[SCAN] PbMg₃Se₄ (No. 221): average DOS within approximately ±0.4 eV of the Fermi level = 0.025 states/eV per atom, ΔE_mix vs. Fm-3m PbSe and Fm-3m MgSe = 126.3 meV atom⁻¹
[WC] MgY (No. 166): average DOS within approximately ±0.4 eV of the Fermi level = 1.053 states/eV per atom
[PBEsol] L12 Pt3Zn (Pm-3m): average DOS within approximately ±0.4 eV of the Fermi level = 0.762 states/eV per atom, isotropic shear modulus μ (Hill approximation) = 84.76 GPa, E_VRH = 228.2 GPa, stiffness matrix element C11 = 319.9 GPa, stiffness matrix element C12 = 211.3 GPa, stiffness matrix element C44 = 114.2 GPa
[PBEsol] body-centered cubic Li, started as I-43d: average DOS within approximately ±0.4 eV of the Fermi level = 0.474 states/eV per atom, structural energy difference ΔE relative to the bcc phase = 0.00 meV atom⁻¹
[PBE] Pd (No. 225) (remark: doubtful: the average over energy may be far from the value at the Fermi level itself, and can even change the other way): average DOS within approximately ±0.4 eV of the Fermi level = 1.653 states/eV per atom
[PBE] L12 PtPd₃ (remark: doubtful: the average over energy may be far from the value at the Fermi level itself, and can even change the other way): average DOS within approximately ±0.4 eV of the Fermi level = 1.601 states/eV per atom
[LDA] Al₄PtNi₃ (No. 229): average DOS within approximately ±0.4 eV of the Fermi level = 0.406 states/eV per atom, ΔE_mix vs. Pm-3m NiAl and Pm-3m PtAl = 23.81 meV atom⁻¹
[PBEsol] A15 Nb3Sn (Pm-3n): average DOS within approximately ±0.4 eV of the Fermi level = 1.181 states/eV per atom
[PBE] AgLi (No. 123): average DOS within approximately ±0.4 eV of the Fermi level = 0.275 states/eV per atom
[PBEsol] body-centered cubic Mo: average DOS within approximately ±0.4 eV of the Fermi level = 0.634 states/eV per atom, isotropic shear modulus μ (Hill approximation) = 125.4 GPa, E_VRH = 327.4 GPa, stiffness matrix element C11 = 494.5 GPa, stiffness matrix element C12 = 174.0 GPa, stiffness matrix element C44 = 106.3 GPa [experimental value: shear modulus = 122.9 GPa, Young's modulus = 330 GPa (bcc, 293 K), C11 = 450.02 GPa (bcc), C12 = 176 GPa (single crystal, 293 K, ultrasonic), C44 = 110 GPa (bcc, single crystal, 298 K)]
[rSCAN] rock-salt ScS (Fm-3m): average DOS within approximately ±0.4 eV of the Fermi level = 0.478 states/eV per atom
[WC] YLu2B6 (R-3m): average DOS within approximately ±0.4 eV of the Fermi level = 0.294 states/eV per atom